Computed values

Q: What does SevenNet-0 (machine-learned potential) give for CdBaCs$_2$As$_2$ [Pccm]?
A: The energy relative to the P-4m2 order is -12.12 meV/atom.

Q: What does HSE06 give for Al$_2$Ag$_2$NiRhTi$_2$ [P4mm] (remark: doubtful: it includes the strain energy of another functional's geometry)?
A: The energy relative to the P-4m2 order is 53.72 meV/atom.